Q: What does hybrid DFT (HSE06) give for In6Zr in Fm-3m, No. 225?
A: The average DOS within approximately ±0.2 eV of the Fermi level is 0.437 states/eV per atom.

Task: estimate the MACE-MPA-0 (machine-learned potential) result for Al4Co6NbTa in I4/mmm, No. 139 (-1.5% biaxial strain in the (001) plane).
Answer: softest optical mode frequency at q = 0 (negative if unstable) 91.49 cm⁻¹

Q: What does MACE-MPA-0+D3(BJ) (machine-learned potential) give for O2P2S3Sr2 in C2/m, No. 12?
A: The enthalpy of formation is -1.64 eV atom⁻¹.

Task: estimate the WC result for Ba2SrZnS4 in Cmmm.
Answer: conduction-band effective mass 0.22 m0

Task: estimate the AM05 result for Hf2SnSb3 in P-4m2 (+0.75% biaxial strain in the (100) plane).
Answer: average DOS within approximately ±0.2 eV of the Fermi level 0.378 states/eV per atom

In experiments on MnPt (P4/mmm), the ordered moment is 4.3 μB (for Mn, neutron diffraction).
Q: What does hybrid DFT (HSE06) give for MnPt in Pmma, No. 51?
A: The average DOS within approximately ±0.4 eV of the Fermi level is 0.273 states/eV per atom and the highest spin magnetic moment among all atomic sites is 4.409 Bohr magnetons.

Task: estimate the PET-MAD-S 1.6+D3(BJ) (machine-learned potential) result for BeCd2Hg3Te6 in P3m1, No. 156.
Answer: B_0 43 GPa

Q: What does DFT-PBEsol give for MnOs2Al3 in Cmmm (on the lattice of MnFe2Al3)?
A: The average DOS within approximately ±0.4 eV of the Fermi level is 0.758 states/eV per atom, the ω_max(Γ) of the simulation cell is 420.0 cm⁻¹ and the highest spin magnetic moment among all atomic sites is 2.417 Bohr magnetons.

Task: estimate the GW (G0W0@HSE06) result for As2Mg4NaP in P4/mmm, No. 123.
Answer: calculated direct band gap 2.038 eV

Task: estimate the DFT-PBEsol result for Pd3Cu in Pmm2.
Answer: volume 13.9 Å³/atom

Task: estimate the DFT-PBEsol result for MnNNi2Sn in P4/mmm, No. 123.
Answer: average DOS within approximately ±0.4 eV of the Fermi level 0.520 states/eV per atom, spin polarisation near the Fermi level 32.09 %, ω_max(Γ) of the simulation cell 638.1 cm⁻¹ and highest spin magnetic moment among all atomic sites 2.074 Bohr magnetons

Task: estimate the AM05 result for CaSiAs2 in I-42d (remark: doubtful: it includes the strain energy of another functional's geometry).
Answer: enthalpy of formation -0.58 eV atom⁻¹

Task: estimate the OFR2 result for MgSnTi2 in P4/mmm, No. 123.
Answer: volume 18.3 Å³/atom

Q: What does DD-r²SCANH+SOC give for LaO4Ta in I4_1/a, No. 88?
A: The calculated direct band gap is 7.533 eV.

Q: What does WC give for GdAuZn2Ga in I-4m2?
A: The average DOS within approximately ±0.2 eV of the Fermi level is 0.565 states/eV per atom, the spin polarisation near the Fermi level is -7.49 % and the highest spin magnetic moment among all atomic sites is 6.970 Bohr magnetons.

Q: What does DFT-PBEsol give for Au3NbS3Te in R3m, No. 160?
A: The conduction-band effective mass is 0.26 m0.